DFT results

S2O7I3Cl3 (space group P1) was studied in HSE06, where its computed min. direct gap equals 2.73 eV.
K2FeVF6 (space group Fm-3m) was studied in r2SCAN, where its computed VBM–CBM gap equals 1.1 eV.
K2O2 (space group Cmce) (non-spin-polarized) was studied in r2SCAN, where its ΔHf equals -1.2 eV per atom. When K2O2 (Cmce) is measured, the formation enthalpy is -494.1 kJ/mol (298.15 K).
Within r2SCAN+rVV10, MgPt3O6 (space group Cmmm) is found to have a magnetic moment per atom of 0.0 Bohr magnetons per atom.
Nb2V2O7F5 (space group P1) was studied in PBE+U, where its ΔHf equals -3.0 eV per atom.
YFeSi (space group P4/nmm) (non-spin-polarized) was studied in r2SCAN, where its density ρ equals 5.44 g/cm³, its E_coh equals 4.98 eV per atom and its DOS at the Fermi level equals 0.773 per eV per atom.
Within DFT (HSE06), CdVF4 (space group I41md) (start: HSE06) is found to have a HSE06 starting-point band gap for G0W0 of 1.31 eV.
Within r2SCAN+U, TlFeF4 (space group C2/c) is found to have a largest altermagnetic band splitting of 0.49 eV, an avg. altermagnetic splitting ΔE_avg of 0.083 eV and a stabilization energy of the best altermagnetic state over the best non-altermagnetic state of 0.4 meV per magnetic atom.